[DFT-HSE06] an O vacancy near the interface of SiO2 on Si3N4, 1.4 Å into the amorphous SiO2 from interface 2, at a site bonded to 2 Si (remark: one site in one model; shallow levels aren't counted; the defect moves or rebonds away from this site): stable charge state q at E_F = E_V (amorphous Si3N4) = 2 e, most stable charge state when E_F lies at the CBM of a-Si3N4 = 0.00 e